formula; space group; system; theory; remark; result
Ca3Ga3SbSi2O14; P321; (10-10) surface, ending in O over Ca; r2SCAN meta-GGA; -; "filled surface states above valence top 1.36 eV; tensile surface stress averaged over directions -0.9 N/m"
monoclinic Cu6Zn3Sn3Se4S8; Cm; fluorine on the sulfur site (FS), Wyckoff position 4b at (0.21, 0.24, 0.93); r²SCAN with HSE06 band edges; further charges may be stable; "transition level above valence band (+1/-1) 0.60 eV; transition level below conduction band (+1/-1) 0.33 eV"
orthorhombic SrMgGe; Pnma; lanthanum on the strontium site (LaSr), optimal growth conditions for forming the defect; r²SCAN with HSE06 band edges; further charges may be stable; "formation energy with Fermi level at valence band top (charge +1) -0.09 eV; formation energy with Fermi level at valence band top (charge 0) 0.30 eV"
monoclinic V2O3(SeO4)2; C2/c; oxygen vacancy (Vac_O), 8f site at (0.15, 0.12, 0.91); HSE06 hybrid DFT; -; "transition level above valence band (+2/0) 1.97 eV; transition level below conduction band (+2/0) 1.76 eV"
wurtzite InP; P6_3mc; europium on the indium site (EuIn); r²SCAN+rVV10 with HSE06 band edges; -; "zero phonon line (hole capture at charge -1) 0.75 eV; relaxation energy (hole capture at charge -1) 0.10 eV; emission peak if radiative (hole capture at charge -1) 0.65 eV; emission width at 300 K (hole capture at charge -1) 0.17 eV"
tetragonal Ti4NbBi4(100) surface; I4/m; top layer Bi, then Ti; r2SCAN meta-GGA; -; moment within spheres of topmost atoms (Ti) 0.33 μB
tetragonal GeS2; P4_2/nmc; aluminum on the germanium site (AlGe); r²SCAN+rVV10 with HSE06 band edges; further charges may be stable; "unpaired electrons (charge 0) 1; unpaired electrons (charge -1) 0.00"
tetragonal Y4CON2(001) surface; I4/mmm; top layer Y2N2, then Y2CO and, on the other side, top layer Y2CO, then Y2N2; r2SCAN meta-GGA; -; "mean surface energy 1.10 J/m²; mean tensile surface stress averaged over directions 2.4 N/m"